GGA-PBEsol run on Mg and Ti co-doped wurtzite GaN (8.33% and 8.33% of cation sites, respectively), stress-free, one quasi-random Ga40Mg4Ti4N48 cell, uniform polarization reversal through the layered hexagonal structure (remark: not checked against measurements) finished: barrier height for polarization switching = 331.4 meV per formula unit, total energy change on polarization reversal with the dopant configuration frozen = 3.0 meV per formula unit, switched charge density along c divided by two (P_s) = 130.6 μC cm⁻²
r²SCAN run on polar orthorhombic (Pca21) HfO2 with In on 12.5% of the cation sites and Ta on 12.5% of the cation sites, stress-free, one quasi-random Hf24In4Ta4O64 cell, uniform polarization reversal with the polar and spacer layers swapping roles (remark: not checked against measurements) finished: barrier height for polarization switching = 34.9 meV per formula unit, total energy change on polarization reversal with the dopant configuration frozen = 0.1 meV per formula unit, switched charge density along c divided by two (P_s) = 50.9 μC cm⁻²
LDA run on Te-alloyed polar Pca2₁ Hf₀.₅Zr₀.₅O₂ with Te on 3.12% of cation sites, stress-free, one quasi-random Zr16Hf15TeO64 cell, lowest unconstrained path found for polarization reversal in 32 formula units (remark: not checked against measurements) finished: barrier height for polarization switching = 56.3 meV per formula unit
LDA run on cation-codoped polar orthorhombic Hf₀.₅Zr₀.₅O₂ containing Gd (12.5% of cation sites) and Ta (12.5% of cation sites), stress-free, one quasi-random Hf12Zr12Gd4Ta4O64 cell, uniform polarization reversal through the tetragonal structure (remark: not checked against measurements) finished: barrier height for polarization switching = 37.2 meV per formula unit, total energy change on polarization reversal with the dopant configuration frozen = -4.1 meV per formula unit, switched charge density along c divided by two (P_s) = 55.4 μC cm⁻²
r²SCAN+rVV10 run on Pca2_1 Hf₀.₅Zr₀.₅O₂:(Y,Ga) with 3.12% Y and 3.12% Ga on the cation sublattice and 1.56% charge-compensating V_O on the O sublattice, stress-free, one quasi-random Hf15Zr15YGaO63 cell, uniform polarization reversal through the tetragonal structure (remark: not checked against measurements) finished: barrier height for polarization switching = 41.2 meV per formula unit, total energy change on polarization reversal with the dopant configuration frozen = 23.1 meV per formula unit, switched charge density along c divided by two (P_s) = 47.7 μC cm⁻²
HSE06 on r²SCAN+rVV10 geometries run on Pca2₁ Hf₀.₅Zr₀.₅O₂ with 6.25% Gd on cation sites, compensated by vacancies on 1.56% of O sites, (001) film at +1% biaxial strain, one quasi-random Hf15Zr15Gd2O63 cell, uniform polarization reversal through the tetragonal structure (remark: not checked against measurements; the tetragonal structure is no minimum here, so the path may pass by others) finished: barrier height for polarization switching = 52.1 meV per formula unit
r²SCAN+rVV10 run on cation-codoped polar orthorhombic Hf₀.₅Zr₀.₅O₂ containing Lu (6.25% of cation sites) and Ta (6.25% of cation sites), stress-free, one quasi-random Hf14Zr14Lu2Ta2O64 cell, uniform polarization reversal through the tetragonal structure (remark: not checked against measurements) finished: barrier height for polarization switching = 58.3 meV per formula unit, total energy change on polarization reversal with the dopant configuration frozen = -3.2 meV per formula unit, switched charge density along c divided by two (P_s) = 53.6 μC cm⁻²
r²SCAN+rVV10 run on polar orthorhombic (Pca21) Hf0.5Zr0.5O2 with Y on 6.25% of the cation sites, Ga on 6.25% of the cation sites and compensating vacancies on 3.12% of the O sites, stress-free, one quasi-random Hf14Zr14Y2Ga2O62 cell, uniform polarization reversal through the tetragonal structure (remark: not checked against measurements; the tetragonal structure is distorted) finished: barrier height for polarization switching = 44.6 meV per formula unit, total energy change on polarization reversal with the dopant configuration frozen = 42.1 meV per formula unit, switched charge density along c divided by two (P_s) = 39.5 μC cm⁻²
LDA run on Ge-alloyed polar Pca2₁ Hf₀.₅Zr₀.₅O₂ with Ge on 6.25% of cation sites, (001) film at -1% biaxial strain, one quasi-random Hf15Zr15Ge2O64 cell, uniform polarization reversal with the polar and spacer layers swapping roles (remark: not checked against measurements) finished: barrier height for polarization switching = 33.5 meV per formula unit, total energy change on polarization reversal with the dopant configuration frozen = 0.3 meV per formula unit, switched charge density along c divided by two (P_s) = 51.8 μC cm⁻²
r²SCAN+rVV10 run on Sc-substituted wurtzite GaN (66.7% cation-site substitution), stress-free, one quasi-random Sc32Ga16N48 cell, lowest unconstrained path found for polarization reversal in 48 formula units (remark: not checked against measurements) finished: barrier height for polarization switching = 6.3 meV per formula unit
LDA run on polar orthorhombic (Pca21) ZrO2 with Ca on 3.12% of the cation sites and compensating vacancies on 1.56% of the O sites, (001) film at +1% biaxial strain, one quasi-random Zr31CaO63 cell, lowest unconstrained path found for polarization reversal in 32 formula units (remark: not checked against measurements) finished: barrier height for polarization switching = 29.1 meV per formula unit
GGA-PBEsol run on cation-codoped polar orthorhombic HfO₂ containing Y (6.25% of cation sites) and Nb (6.25% of cation sites), stress-free, one quasi-random Hf28Y2Nb2O64 cell, uniform polarization reversal through the tetragonal structure (remark: not checked against measurements) finished: barrier height for polarization switching = 62.8 meV per formula unit, total energy change on polarization reversal with the dopant configuration frozen = -2.9 meV per formula unit, switched charge density along c divided by two (P_s) = 54.1 μC cm⁻²
LDA run on Pca2₁ Hf₀.₅Zr₀.₅O₂ with 6.25% Ga on cation sites, compensated by vacancies on 1.56% of O sites, (001) film at -1% biaxial strain, one quasi-random Hf15Zr15Ga2O63 cell, lowest unconstrained path found for polarization reversal in 32 formula units (remark: not checked against measurements) finished: barrier height for polarization switching = 31.1 meV per formula unit
r²SCAN run on Pca2₁ ZrO₂ with 3.12% Cd on cation sites, compensated by vacancies on 1.56% of O sites, stress-free, one quasi-random Zr31CdO63 cell, uniform polarization reversal through the tetragonal structure (remark: not checked against measurements) finished: barrier height for polarization switching = 31.4 meV per formula unit, total energy change on polarization reversal with the dopant configuration frozen = 9.3 meV per formula unit, switched charge density along c divided by two (P_s) = 47.4 μC cm⁻²
GGA-PBEsol run on wurtzite AlN with Lu on 33.3% of the cation sites, (0001) film at -3% biaxial strain, one quasi-random Al32Lu16N48 cell, lowest unconstrained path found for polarization reversal in 48 formula units (remark: not checked against measurements) finished: barrier height for polarization switching = 50.6 meV per formula unit
GGA-PBEsol run on Zn-doped wurtzite AlN with 12.5% cation substitution and compensating N vacancies on 4.17% of N sites, stress-free, one quasi-random Al42Zn6N46 cell, lowest unconstrained path found for polarization reversal in 48 formula units (remark: not checked against measurements) finished: barrier height for polarization switching = 76.4 meV per formula unit
r²SCAN run on polar orthorhombic (Pca21) Hf₀.₅Zr₀.₅O₂, (001) film at 0% biaxial strain, one quasi-random Hf16Zr16O64 cell, uniform polarization reversal with oxygen crossing the cation planes, through Pbcm (remark: not checked against measurements) finished: barrier height for polarization switching = 164.5 meV per formula unit, switched charge density along c divided by two (P_s) = 68.5 μC cm⁻²
r²SCAN+rVV10 run on Pca2₁ HfO₂ with 9.38% Cd on cation sites, compensated by vacancies on 4.69% of O sites, stress-free, one quasi-random Hf29Cd3O61 cell, lowest unconstrained path found for polarization reversal in 32 formula units (remark: not checked against measurements; the saddle is unconfirmed) finished: barrier height for polarization switching = 45.7 meV per formula unit
GGA-PBEsol run on polar orthorhombic (Pca21) ZrO2 with Ge on 6.25% of the cation sites and uncompensated vacancies on 1.56% of the O sites, stress-free, one quasi-random Zr30Ge2O63 cell, uniform polarization reversal with oxygen crossing the cation planes, through Pbcm (remark: not checked against measurements) finished: barrier height for polarization switching = 132.0 meV per formula unit, total energy change on polarization reversal with the dopant configuration frozen = 3.8 meV per formula unit, switched charge density along c divided by two (P_s) = 71.5 μC cm⁻²
GGA-PBEsol run on wurtzite Al0.67Sc0.33N with Gd on 4.17% of the cation sites, stress-free, one quasi-random Al30Sc16Gd2N48 cell, uniform polarization reversal through the layered hexagonal structure (remark: not checked against measurements) finished: barrier height for polarization switching = 65.6 meV per formula unit, total energy change on polarization reversal with the dopant configuration frozen = 2.5 meV per formula unit
r²SCAN+rVV10 run on Sc-substituted wurtzite AlN (50% cation-site substitution), stress-free, one quasi-random Al24Sc24N48 cell, lowest unconstrained path found for polarization reversal in 48 formula units (remark: not checked against measurements; the saddle is unconfirmed) finished: barrier height for polarization switching = 12.8 meV per formula unit
r²SCAN run on polar orthorhombic (Pca21) ZrO2 with Si on 6.25% of the cation sites and uncompensated vacancies on 1.56% of the O sites, stress-free, one quasi-random Zr30Si2O63 cell, lowest unconstrained path found for polarization reversal in 32 formula units (remark: not checked against measurements; the saddle is unconfirmed; a path that begins at a vacancy wasn't tried) finished: barrier height for polarization switching = 87.5 meV per formula unit
r²SCAN+rVV10 run on Pca2₁ HfO₂ with 9.38% Pb on cation sites, compensated by vacancies on 4.69% of O sites, stress-free, one quasi-random Hf29Pb3O61 cell, lowest unconstrained path found for polarization reversal in 32 formula units (remark: not checked against measurements) finished: barrier height for polarization switching = 51.4 meV per formula unit
GGA-PBEsol run on Pca2₁ Hf₀.₅Zr₀.₅O₂ with 9.38% Pb on cation sites, compensated by vacancies on 4.69% of O sites, stress-free, one quasi-random Zr15Hf14Pb3O61 cell, uniform polarization reversal with oxygen crossing the cation planes, through Pbcm (remark: not checked against measurements) finished: barrier height for polarization switching = 116.2 meV per formula unit, total energy change on polarization reversal with the dopant configuration frozen = 1.9 meV per formula unit, switched charge density along c divided by two (P_s) = 62.1 μC cm⁻²